Computed values

Within r2SCAN, the Ni-Pt-Pd-Tl compound Ni3PtPd8Tl4 (I4/mmm, No. 139) is found to have a density of 13.23 g/cm³, a mean distance to the nearest neighbour of 2.760 Å, a lattice constant a of 8.104 Å, a lattice constant c of 7.795 Å, a mean distance from Pt to its 12 nearest neighbours of 2.863 Å and a mean distance from Ni to its 12 nearest neighbours of 2.818 Å.
the strontium lithium bismuth telluride SrLiBiTe3 (P21/m, No. 11) was studied in r2SCAN, where its mean electron effective mass equals 0.23 electron masses.
Within rev-vdW-DF2, Pb substituting for Ta in TaW (P4/nmm) (1 in 16) is found to have a density of states within about 0.4 eV of the Fermi level of 0.702 states/eV per atom.
Within r2SCAN+SOC, the (0 0 1) face of Ba2TaS2Se2 (I4/mmm, No. 139) (16.1 Å thin film) is found to have a calculated band gap of 0.00 eV.
The (1 1 0) face of CuBO2 (I-42d, No. 122) (15.2 Å thin film) was studied in TASK, where its electron affinity equals 2.46 eV.
Within HSE06, Pb substituting for Sn (site 1 of 2) in Sn2GeSi11 (Cm) (1 in 6) (remark: doubtful: it includes the strain energy of another functional's geometry) is found to have a substitution energy of 0.78 eV.
Platinum-site silver in L11 PtCu (R-3m, No. 166) (sublattice concentration 1/16) was studied in r2SCAN, where its lattice constant a equals 2.730 Å, its lattice constant c equals 12.70 Å, its mean distance from the doped site to its 12 nearest neighbours equals 2.703 Å and its change in volume per atom equals 0.384 %.
Within r2SCAN, YTi2S4I (P4/mmm) is found to have a calculated band gap of 0.00 eV.